{"compound": "HfZr2O2 (hafnium zirconium oxide)", "space_group": "Amm2", "method": "r2SCAN", "crystallographic density Dx [g/cc]": 8.69, "energy of cohesion [eV atom⁻¹]": 6.97, "density of states at the Fermi energy [per eV per atom]": 0.094}
{"compound": "Ba3Pb5O12 (barium lead oxide)", "space_group": "R3", "method": "r2SCAN", "crystallographic density Dx [g/cc]": 8.69, "energy of cohesion [eV atom⁻¹]": 4.41}
{"compound": "TlCu3S2", "space_group": "P-3m1", "system": "no spin", "method": "PBE", "crystallographic density Dx [g/cc]": 5.18, "energy of cohesion [eV atom⁻¹]": 3.36}
{"compound": "Na2PdSb2 (sodium palladium antimonide)", "space_group": "Cmcm", "method": "LDA", "crystallographic density Dx [g/cc]": 5.44, "density of states at the Fermi energy [per eV per atom]": 0.22}
{"compound": "MnTa2O6 (manganese tantalum oxide)", "space_group": "P42/mnm", "method": "r2SCAN", "crystallographic density Dx [g/cc]": 8.05, "energy above the convex hull of competing phases [meV/atom]": 8, "energy of cohesion [eV atom⁻¹]": 6.91, "lab value": "MnTa2O6 (columbite, Pbcn): density = 8.02 g/cm³ (X-ray density)"}
{"compound": "Mg3Sc2Si3O12", "space_group": "I-42d", "method": "r2SCAN", "crystallographic density Dx [g/cc]": 3.46, "energy above the convex hull of competing phases [meV/atom]": 26, "energy of cohesion [eV atom⁻¹]": 6.32}
{"compound": "Bi2MnO3F3", "space_group": "Pc", "method": "r2SCAN+rVV10", "crystallographic density Dx [g/cc]": 8.02, "energy of cohesion [eV atom⁻¹]": 4.35}
{"compound": "ZnCrO4 (zinc chromium oxide)", "space_group": "I41/amd", "method": "r2SCAN", "crystallographic density Dx [g/cc]": 4.50, "energy of cohesion [eV atom⁻¹]": 4.40}
{"compound": "simple cubic Ge", "space_group": "Pm-3m", "method": "PBE", "crystallographic density Dx [g/cc]": 6.06, "energy above the convex hull of competing phases [meV/atom]": 245, "energy of cohesion [eV atom⁻¹]": 3.49, "density of states at the Fermi energy [per eV per atom]": 0.48, "lab value": "Ge (Fd-3m): density = 5.323 g/cm³ (at STP); Ge (diamond structure, Fd-3m): cohesive energy = 3.85 eV per atom (single crystal)"}
{"compound": "NaMgCl3", "space_group": "R-3", "method": "r2SCAN", "crystallographic density Dx [g/cc]": 2.24, "energy above the convex hull of competing phases [meV/atom]": 6, "energy of cohesion [eV atom⁻¹]": 3.47}
{"compound": "Pb2Ga2S5 (lead gallium sulfide)", "space_group": "I-4m2", "method": "r2SCAN", "crystallographic density Dx [g/cc]": 5.65, "energy above the convex hull of competing phases [meV/atom]": 228, "energy of cohesion [eV atom⁻¹]": 3.45, "density of states at the Fermi energy [per eV per atom]": 0.20, "lab value": "Pb2Ga2S5 (orthorhombic, Pbca): density = 5.85 g/cm³ (calculated from lattice parameters, X-ray diffraction)"}
{"compound": "gahnite (ZnAl2O4)", "method": "r2SCAN", "crystallographic density Dx [g/cc]": 4.62, "energy above the convex hull of competing phases [meV/atom]": -66, "energy of cohesion [eV atom⁻¹]": 5.76, "lab value": "density = 4.58 g/cm³ (spinel)"}
{"compound": "PtSbTe", "space_group": "P213", "method": "PBE", "crystallographic density Dx [g/cc]": 10.08, "energy above the convex hull of competing phases [meV/atom]": 34, "energy of cohesion [eV atom⁻¹]": 3.94, "density of states at the Fermi energy [per eV per atom]": 0.46}
{"compound": "K4AgI2Cl", "space_group": "R-3m", "method": "r2SCAN+rVV10", "crystallographic density Dx [g/cc]": 2.97, "energy above the convex hull of competing phases [meV/atom]": 90, "energy of cohesion [eV atom⁻¹]": 2.71}
{"compound": "CaS2O7", "space_group": "P21", "method": "r2SCAN", "crystallographic density Dx [g/cc]": 2.14, "energy above the convex hull of competing phases [meV/atom]": -3, "energy of cohesion [eV atom⁻¹]": 4.71}
{"compound": "intermetallic Sm3Tl5", "space_group": "Cmmm", "method": "r2SCAN", "crystallographic density Dx [g/cc]": 11.00, "density of states at the Fermi energy [per eV per atom]": 0.547}